First-principles data

At the r2SCAN ΔSCF on r2SCAN+rVV10 geometries level, a Xe atom (no bond to the surface) of reacted XeF2 (split into Xe (with no bond to the surface) and 2 × F (on Ti)) on TiO2(101) (anatase, clean surface) (θ = 0.86 nm⁻²) (remark: not checked against measurements; other products may be lower) shows a XPS chemical shift of Xe 3d5/2 vs. Xe bonded to 2 F in XeF2(g) of -4.81 eV, a Xe 3d5/2 initial-state shift vs. Xe bound to 2 F in XeF2(g) of -3.93 eV and a screening term in ΔEB(Xe 3d5/2) relative to Xe bound to 2 F in XeF2(g) of -0.88 eV.